- monoclinic HfO₂ (P2₁/c), lanthanum-scandium pair (La_Hf–Sc_Hf): DFT-HSE06 (remark: the host may rearrange around La_Hf–Sc_Hf(0)) metastable transition level ε(0/-) measured from the VBM 1.38 eV, metastable transition level ε(0/-) measured down from the CBM 4.30 eV